{"compound": "La2B", "space_group": "R-3m", "method": "SevenNet-l3i5 (machine-learned potential)", "formation energy [eV atom⁻¹]": 0.14}
{"compound": "Zr4N2SbS", "space_group": "P-6m2", "method": "r2SCAN-L", "formation energy [eV atom⁻¹]": -1.48}
{"compound": "Zr5Zn", "space_group": "P-62m", "method": "OFR2", "formation energy [eV atom⁻¹]": -0.02}
{"compound": "MgCu2GeTe4", "space_group": "I-42m", "method": "N12", "formation energy [eV atom⁻¹]": -0.21}
{"compound": "Y2Au2SO3", "space_group": "Pm", "method": "SevenNet-0 (machine-learned potential)", "remark": "doubtful: it relaxed to a cell whose proportions differ from the given one's by over 8%", "formation energy [eV atom⁻¹]": -1.93}
{"compound": "Ba4PTe2I", "space_group": "I4/mmm", "method": "PET-OMAD-S (machine-learned potential)", "formation energy [eV atom⁻¹]": -1.57}
{"compound": "Hf2Ti2CN3", "space_group": "P3m1", "method": "optB88-vdW", "formation energy [eV atom⁻¹]": -1.58}
{"compound": "Ga2TeSSe", "space_group": "Cc", "method": "PBEsol", "formation energy [eV atom⁻¹]": -0.48}
{"compound": "RhPt2NiAl4", "space_group": "Cmmm", "method": "HSE06", "remark": "doubtful: it includes the strain energy of another functional's geometry", "formation energy [eV atom⁻¹]": -1.05}
{"compound": "BaLa", "space_group": "P-3m1", "method": "HSE06", "formation energy [eV atom⁻¹]": 0.11}
{"compound": "Y4Te3SeS3", "space_group": "C2", "method": "LDA", "remark": "doubtful: it includes the strain energy of another functional's geometry", "formation energy [eV atom⁻¹]": -1.75}
{"compound": "WPtNi2", "space_group": "I-4m2", "method": "r2SCAN", "formation energy [eV atom⁻¹]": -0.17}
{"compound": "Na2TlPO4", "space_group": "I-42m", "method": "MACE-MPA-0 (machine-learned potential)", "formation energy [eV atom⁻¹]": -2.09}
{"compound": "MgLa2Al", "space_group": "P4/mmm", "method": "LDA", "formation energy [eV atom⁻¹]": -0.21}
{"compound": "RuPdSi2", "space_group": "Fm-3m", "method": "SCAN+rVV10", "formation energy [eV atom⁻¹]": -0.31}
{"compound": "Ca2AuZn6", "space_group": "P-3m1", "method": "r2SCAN+rVV10+SOC", "formation energy [eV atom⁻¹]": -0.33}